Simulation summary

1. a-InZnO (In:Zn = 2:1), O atom (bonded to 3 In and 1 Zn at 2.11 to 2.26 Å), melt-quench model no. 7, without defects: LAK on r2SCAN geometries (remark: such values missed their lab check; a learned potential made the glass) ¹⁷O quadrupolar coupling constant C_Q 2.41 MHz
2. non-crystalline In–Ga–Zn oxide with [In]:[Ga]:[Zn] = 2:1:3, O atom (bonded to 4 In; 3.87 Å from the defect) at an O vacancy holding one H (charge -1; as H on metal; the missing O was bonded to 3 In and 1 Zn; nearest metals In at 2.0 Å, Zn at 2.4 Å, In at 2.4 Å, In at 2.5 Å and Zn at 2.9 Å): LAK on r2SCAN geometries (remark: such values missed their lab check; a learned potential made the glass; metals trap two of the electrons, and in HSE06 such forms are almost never as stable as charge +1; includes a lasting rearrangement of the glass) ¹⁷O quadrupolar coupling constant C_Q -1.94 MHz
3. non-crystalline In–Ga–Zn oxide with [In]:[Ga]:[Zn] = 1:3:2, O atom (bonded to 1 In, 1 Ga and 1 Zn; 2.83 Å from the defect) at an O vacancy with one H 3.8 Å away (charge -1; as H on metal; the missing O was bonded to 3 Ga; the metals nearest to the vacant site are Ga at 1.4 Å, In at 2.1 Å, Zn at 2.4 Å, Ga at 3.3 Å and Ga at 3.4 Å): HSE06 on r2SCAN geometries (remark: such values missed their lab check; a learned potential made the glass; metals trap two of the electrons, and in HSE06 such forms are almost never as stable as charge +1) ¹⁷O quadrupolar coupling constant C_Q 5.04 MHz
4. non-crystalline In–Ga–Zn oxide with [In]:[Ga]:[Zn] = 3:2:1, O atom (bonded to 1 In and 2 Ga; to 2 In and 2 Ga without the defect; 3.22 Å from the defect) at interstitial H (charge -1; as a hydroxyl; nearest metals Ga at 2.4 Å, In at 2.8 Å, In at 3.0 Å, In at 3.2 Å and Ga at 3.2 Å): r2SCAN (remark: such values missed their lab check; a learned potential made the glass; it may ionize in a larger cell; metals trap two of the electrons, and in HSE06 such forms are almost never as stable as charge +1; includes a lasting rearrangement of the glass) ¹⁷O quadrupolar coupling constant C_Q 4.82 MHz, η (EFG) 0.31
5. a-InZnO (In:Zn = 1:2), O atom (bonded to 1 In and 3 Zn at 1.95 to 2.15 Å), melt-quench model no. 6, without defects: LAK on r2SCAN geometries (remark: such values missed their lab check; a learned potential made the glass) ¹⁷O quadrupolar coupling constant C_Q -2.25 MHz
6. amorphous Ga-Zn oxide (Ga:Zn = 1:2), O atom (bonded to 4 Zn; 3.68 Å from the defect) at an O vacancy holding one H (charge -1; as H on metal; the missing O was bonded to 1 Ga and 3 Zn; nearest metals Zn at 1.8 Å, Zn at 1.9 Å, Ga at 2.3 Å, Zn at 2.4 Å and Zn at 3.3 Å): HSE06 on r2SCAN geometries (remark: such values missed their lab check; a learned potential made the glass; metals trap two of the electrons, and in HSE06 such forms are almost never as stable as charge +1; includes a lasting rearrangement of the glass) ¹⁷O quadrupolar coupling constant C_Q 2.68 MHz
7. a-InGaO (In:Ga = 1:2), O atom (bonded to 1 In and 2 Ga; 2.82 Å from the defect) at interstitial H (charge -1; as a hydroxyl; nearest metals Ga at 2.5 Å, Ga at 2.5 Å, Ga at 2.5 Å, Ga at 2.6 Å and In at 2.8 Å): LAK on r2SCAN geometries (remark: such values missed their lab check; a learned potential made the glass; metals trap two of the electrons, and in HSE06 such forms are almost never as stable as charge +1; includes a lasting rearrangement of the glass) ¹⁷O quadrupolar coupling constant C_Q 2.51 MHz
8. a-GaZnO (Ga:Zn = 2:1), O atom (bonded to 3 Ga; 2.85 Å from the defect) at interstitial H (charge +1; as a hydroxyl; nearest metals Zn at 2.4 Å, Ga at 2.5 Å, Ga at 2.8 Å, Ga at 2.8 Å and Ga at 2.9 Å): HSE06 on r2SCAN geometries (remark: such values missed their lab check; a learned potential made the glass; includes a lasting rearrangement of the glass) ¹⁷O quadrupolar coupling constant C_Q 5.74 MHz
9. a-InZnO (In:Zn = 1:5), O atom (bonded to 1 In and 3 Zn; 2.62 Å from the defect) (the lower in coupling of 2 such) at an O vacancy with one H 2.7 Å away (charge -1; as H on metal; the missing O was bonded to 4 Zn; the metals nearest to the vacant site are Zn at 1.6 Å, Zn at 1.7 Å, Zn at 1.7 Å, Zn at 2.8 Å and Zn at 3.1 Å): LAK on r2SCAN geometries (remark: such values missed their lab check; a learned potential made the glass; metals trap two of the electrons, and in HSE06 such forms are almost never as stable as charge +1) ¹⁷O quadrupolar coupling constant C_Q 0.98 MHz
10. non-crystalline In–Ga–Zn oxide with [In]:[Ga]:[Zn] = 2:3:1, O atom (bonded to 1 In, 1 Ga and 1 Zn; 3.21 Å from the defect) at interstitial H (charge +1; as a hydroxyl; nearest metals Ga at 2.6 Å, In at 2.7 Å, In at 2.7 Å, Zn at 3.2 Å and Ga at 3.2 Å): r2SCAN (remark: such values missed their lab check; a learned potential made the glass; includes a lasting rearrangement of the glass; the sign means little, as η is near 1) ¹⁷O quadrupolar coupling constant C_Q -2.28 MHz, η (EFG) 0.90
11. non-crystalline In–Ga–Zn oxide with [In]:[Ga]:[Zn] = 1:4:1, O atom (bonded to 1 In and 2 Ga at 1.81 to 2.18 Å), melt-quench model no. 6, without defects: r2SCAN with semicore states (remark: such values missed their lab check; a learned potential made the glass) ¹⁷O quadrupolar coupling constant C_Q 5.45 MHz
12. amorphous In-Ga-Zn oxide (In:Ga:Zn = 4:1:1), O atom (bonded to 2 In, 1 Ga and 1 Zn; 3.04 Å from the defect) at an O vacancy with one H 3.6 Å away (charge -1; as H on metal; the missing O was bonded to 2 In, 1 Ga and 1 Zn; the metals nearest to the vacant site are Zn at 1.8 Å, In at 1.8 Å, Zn at 2.5 Å, In at 2.7 Å and In at 3.5 Å): HSE06 on r2SCAN geometries (remark: such values missed their lab check; a learned potential made the glass; it may ionize in a larger cell; metals trap two of the electrons, and in HSE06 such forms are almost never as stable as charge +1) ¹⁷O quadrupolar coupling constant C_Q 2.29 MHz
13. a-InZnO (In:Zn = 5:1), O atom (bonded to 4 In; 3.28 Å from the defect) at an O vacancy (charge +2; the missing O was bonded to 3 In and 1 Zn; nearest metals In at 2.2 Å, In at 2.3 Å, Zn at 2.7 Å, In at 2.7 Å and In at 3.4 Å): HSE06 on r2SCAN geometries (remark: such values missed their lab check; a learned potential made the glass) ¹⁷O quadrupolar coupling constant C_Q -2.41 MHz
14. non-crystalline In–Ga–Zn oxide with [In]:[Ga]:[Zn] = 2:1:1, O atom (bonded to 1 In, 1 Ga and 2 Zn; 3.30 Å from the defect) at an O vacancy (charge 0; the missing O was bonded to 3 In and 1 Zn; nearest metals Zn at 1.5 Å, In at 2.1 Å, In at 2.1 Å, In at 2.6 Å and In at 3.5 Å): r2SCAN (remark: such values missed their lab check; a learned potential made the glass; it may ionize in a larger cell) ¹⁷O quadrupolar coupling constant C_Q 2.90 MHz, η (EFG) 0.78
15. a-InGaO (In:Ga = 1:1), O atom (bonded to 1 In and 2 Ga; 3.27 Å from the defect) at an O vacancy with one H 2.1 Å away (charge -1; as H on metal; the missing O was bonded to 3 Ga; the metals nearest to the vacant site are Ga at 1.7 Å, In at 1.7 Å, Ga at 2.7 Å, Ga at 3.3 Å and Ga at 3.4 Å): HSE06 on r2SCAN geometries (remark: such values missed their lab check; a learned potential made the glass; metals trap two of the electrons, and in HSE06 such forms are almost never as stable as charge +1; includes a lasting rearrangement of the glass) ¹⁷O quadrupolar coupling constant C_Q 5.01 MHz
16. a-GaZnO (Ga:Zn = 5:1), O atom (bonded to 3 Ga at 1.83 to 1.88 Å), melt-quench model no. 7, without defects: r2SCAN with semicore states (remark: such values missed their lab check; a learned potential made the glass) ¹⁷O quadrupolar coupling constant C_Q 5.82 MHz
17. amorphous Ga2O3, O atom (bonded to 3 Ga; 2.69 Å from the defect) (the higher in coupling of 2 such) at an O vacancy (charge +2; the missing O was bonded to 3 Ga; nearest metals Ga at 1.9 Å, Ga at 2.4 Å, Ga at 2.7 Å, Ga at 3.0 Å and Ga at 3.2 Å): r2SCAN (remark: such values missed their lab check; a learned potential made the glass) ¹⁷O quadrupolar coupling constant C_Q 6.29 MHz, η (EFG) 0.42
18. non-crystalline In–Ga–Zn oxide with [In]:[Ga]:[Zn] = 2:1:2, O atom (neighbours Ga at 1.88 Å (which has 4 O), In at 2.06 Å (5 O), In at 2.30 Å (6 O); 2.24 Å from the defect) at an O vacancy (charge +2; the missing O was bonded to 2 In and 1 Ga; nearest metals Ga at 2.0 Å, In at 2.2 Å, In at 2.5 Å, Ga at 3.3 Å and Zn at 3.6 Å): LAK on r2SCAN geometries (remark: such values missed their lab check; a learned potential made the glass; includes a lasting rearrangement of the glass) ¹⁷O quadrupolar coupling constant C_Q 2.51 MHz, η (EFG) 0.13
19. a-GaZnO (Ga:Zn = 1:5), O atom (bonded to 1 Ga and 3 Zn; 3.05 Å from the defect) at an O vacancy (charge +2; the missing O was bonded to 1 Ga and 2 Zn; nearest metals Zn at 2.0 Å, Zn at 2.7 Å, Ga at 2.7 Å, Zn at 2.8 Å and Zn at 3.0 Å): LAK on r2SCAN geometries (remark: such values missed their lab check; a learned potential made the glass; includes a lasting rearrangement of the glass) ¹⁷O quadrupolar coupling constant C_Q 1.71 MHz
20. a-In2O3, O atom (bonded to 4 In; 3.35 Å from the defect) at an O vacancy (charge +2; the missing O was bonded to 4 In; nearest metals In at 2.4 Å, In at 2.4 Å, In at 2.4 Å, In at 2.5 Å and In at 3.1 Å): HSE06 on r2SCAN geometries (remark: such values missed their lab check; a learned potential made the glass) ¹⁷O quadrupolar coupling constant C_Q 2.15 MHz
21. a-GaZnO (Ga:Zn = 1:1), O atom (bonded to 3 Ga; 2.93 Å from the defect) at an O vacancy holding two H (charge 0; as two H on metals; the missing O was bonded to 2 Ga and 1 Zn; nearest metals Ga at 1.7 Å, Ga at 2.9 Å, Ga at 3.1 Å, Zn at 3.6 Å and Ga at 3.7 Å): LAK on r2SCAN geometries (remark: such values missed their lab check; a learned potential made the glass; includes a lasting rearrangement of the glass) ¹⁷O quadrupolar coupling constant C_Q 4.43 MHz
22. non-crystalline In–Ga–Zn oxide with [In]:[Ga]:[Zn] = 10:1:1, O atom (bonded to 4 In; 3.97 Å from the defect) at interstitial H (charge -1; as a hydroxyl; nearest metals Ga at 2.5 Å, In at 2.7 Å, In at 2.9 Å, In at 2.9 Å and In at 2.9 Å): r2SCAN (remark: such values missed their lab check; a learned potential made the glass; metals trap two of the electrons, and in HSE06 such forms are almost never as stable as charge +1; the sign means little, as η is near 1) ¹⁷O quadrupolar coupling constant C_Q 2.33 MHz, η (EFG) 0.97
23. non-crystalline In–Ga–Zn oxide with [In]:[Ga]:[Zn] = 1:1:2, O atom (bonded to 1 In and 2 Zn; 3.14 Å from the defect) at interstitial H (charge +1; as a hydroxyl; nearest metals Ga at 2.5 Å, In at 2.7 Å, Zn at 2.7 Å, Zn at 2.7 Å and Zn at 2.9 Å): LAK on r2SCAN geometries (remark: such values missed their lab check; a learned potential made the glass; the sign means little, as η is near 1) ¹⁷O quadrupolar coupling constant C_Q -3.71 MHz
24. non-crystalline In–Ga–Zn oxide with [In]:[Ga]:[Zn] = 5:1:6, O atom (bonded to 2 In and 1 Zn; 3.39 Å from the defect) at interstitial H (charge -1; as a hydroxyl; nearest metals Zn at 2.3 Å, Zn at 2.6 Å, In at 2.7 Å, In at 2.9 Å and In at 2.9 Å): LAK on r2SCAN geometries (remark: such values missed their lab check; a learned potential made the glass; it may ionize in a larger cell; metals trap two of the electrons, and in HSE06 such forms are almost never as stable as charge +1; includes a lasting rearrangement of the glass) ¹⁷O quadrupolar coupling constant C_Q 5.26 MHz